Task: estimate the LDA on r2SCAN+rVV10 geometries result for a free-standing (011) film of 8 cation layers cut from polar orthorhombic (Pca21) ZrO2 (polar axis c, 1×2 cell, with 3 × (OH⁻ added on the positive face and H⁺ added on the negative face) per 76 Å² cell) (remark: not checked against measurements; includes the effect of the field from its faces' net charge; it may have no barrier to the lower form; only metastable).
Answer: surface excess energy per unit area relative to the parent crystal and gaseous H2O at 0 K, averaged over both sides 0.967 J/m2 and relative energy ΔE taking the bulk m-phase (P21/c) and isolated H2O at 0 K as zero 325.4 meV per cation

Task: estimate the r2SCAN on r2SCAN+rVV10 geometries result for a T-phase (P42/nmc) Hf0.5Zr0.5O2 (001) film with 6 layers of metal ions and vacuum on both sides (indexed on a 3.6 × 3.6 × 5.2 Å cell, Hf and Zr in alternate planes, with 1 × (O replaced by 2 F) on each face per 26 Å² cell) (remark: not checked against measurements; the film left that phase as it relaxed, and what it became depends on the search).
Answer: area-normalized excess energy ΔE/2A (average of both faces, relative to the crystal and free HF and H2O at 0 K) -0.381 J/m2, excess energy over the bulk monoclinic (P21/c) polymorph and free HF and H2O molecules at 0 K 12.2 meV per cation, ΔE_rxn per O exchanged for 2 F (clean-slab reference, HF consumed, H2O formed, negative if favored) -2.892 eV and absolute difference in E_vac between the top and bottom surfaces 0.00 eV

Q: What does HSE06 on r2SCAN+rVV10 geometries give for an isolated slab with 4 metal-atom layers built from bulk ferroelectric Pca21 HfO2 in the (001) orientation (polar axis c, bare, faces named by its polarization as cut) (remark: not checked against measurements; the film left that phase as it relaxed, and what it became depends on the search)?
A: The slab energy in excess of the bulk crystal divided by the total area of both surfaces is 1.433 J/m2, the ΔE vs. bulk monoclinic (P21/c) is 658.4 meV per cation and the vacuum-level shift on going from the negatively to the positively polarised face is 0.00 eV.